Calculated properties

* Y<sub>3</sub>Ir<sub>7</sub>B<sub>2</sub> (C2/m), neutral vacancy on the iridium sublattice (6-fold site), 36-atom cell: MVS N(E) within ~0.4 eV of E<sub>F</sub> 0.656 states/eV per atom
* (001)-oriented RhSn<sub>4</sub> surface (I4<sub>1</sub>/acd), 11.6 Å film: GGA-PBEsol surface formation energy 0.63 J/m2
* Sc<sub>5</sub>HfZn<sub>6</sub> (Cmmm): HSE06 N(E) within ~0.4 eV of E<sub>F</sub> 0.563 states/eV per atom
* MgScZn3 (Cmcm), (001) surface, 4.3 Å film: MACE-MPA-0 (machine-learned potential) surface formation energy 1.03 J/m2